DFT results

At the PBEsol level, neutral V<sub>Ba</sub> in BaAu<sub>2</sub> (P6/mmm) (supercell of 36 atoms, under barium-rich conditions) shows an E<sub>f</sub> of 3.50 eV.
At the HSEsol level, a (001)-oriented surface of clinoenstatite-type MgGeO<sub>3</sub> (5.1 Å thick layer) (remark: doubtful: the cells may differ in a second way, such as a distortion that only some of them made, so their differences needn't come from the stated change) shows an electron affinity χ of 3.30 eV.
According to PBE, Hf<sub>Zr</sub> in ZrSi<sub>2</sub> (C2/c) (1 out of 10) has a substitution energy of 0.31 eV.
According to PBEsol, a (110)-oriented surface of SiTe<sub>2</sub> (I-42d) (20.0 Å thick layer) has an electron affinity χ of 4.55 eV.
At the r2SCAN+D3(BJ) level, Al<sub>3</sub>P<sub>2</sub>As (P3m1) shows an electron effective mass m* of 0.32 m_e.
According to LDA, neutral Cr<sub>Co</sub> in L21 Co<sub>2</sub>CrSi (periodic cell with 32 atoms) (remark: doubtful) has an average nearest-neighbor outward relaxation at the defect site of -0.010 Å and a largest displacement of a host atom of 0.058 Å.
According to r2SCAN, WPt (P4/mmm) has a calculated energy gap of 0.00 eV.
At the PBEsol level, Mg<sub>Na</sub> in NaCaHSiO<sub>4</sub> (P2<sub>1</sub>) (1 out of 4) shows a substitution energy of 1.85 eV.